First-principles data

Formula, Space group, Case, Method, Formation energy per atom [eV/atom], expt.
CeTi2Si2, I4/mmm, -, PBE, -0.7, -
BaRhSb2, Cmcm, -, r2SCAN+rVV10, -0.9, -
Cs2RbKI4, P4/mmm, -, r2SCAN+rVV10, -1.7, -
ZnAl2SiP4, I-42m, -, r2SCAN+rVV10, -0.6, -
P4S, Amm2, -, r²SCAN, -0.1, -
cesium tungstate (Cs2WO4), C2, -, r²SCAN, -2.3, -
RhPb2, I4/mmm, -, r²SCAN, 0.0, -
RbUO3Cl, C2/m, -, r²SCAN, -2.9, -
cesium heptafluorotungstate(VI) (CsWF7), Pa-3, -, r²SCAN, -3.0, -
Zr2Rh, C2/m, -, r²SCAN, -0.6, -
Tl2(OH)Cl, P2_1/m, -, vdW-DF-cx, -0.9, -
InTaSe2, P-6m2, -, r2SCAN+rVV10, -0.7, -
Tl3Cu2Se3, P4mm, -, r²SCAN, -0.3, -
NaLiSO4, Pnma, -, r²SCAN, -2.0, -
diiron nitride (Fe2N), P-3m1, -, r²SCAN, 0.0, Fe2N (phase not stated): formation enthalpy -3.762 kJ/mol (298 K)
RaBa3N, Pmma, spin polarization neglected, r²SCAN, -0.3, -